PBEsol run on CoLuOP [P4/nmm] finished: DOS within ~0.2 eV of E_F = 0.314 states/eV per atom, degree of spin polarisation around E_F = 24.88 %, maximum local spin moment = 0.423 μB
r2SCAN-L run on AlMg2Si [Amm2] finished: DOS within ~0.2 eV of E_F = 0.224 states/eV per atom, average electron speed at the Fermi level = 8.166 10⁵ m/s
r2SCAN run on Al5N2As3 [Imm2] finished: DOS within ~0.2 eV of E_F = 0.040 states/eV per atom
vdW-DF-cx run on Ba2CoSn [R3m] finished: DOS within ~0.2 eV of E_F = 1.177 states/eV per atom, average electron speed at the Fermi level = 2.060 10⁵ m/s, degree of spin polarisation around E_F = -2.86 %, maximum local spin moment = 0.233 μB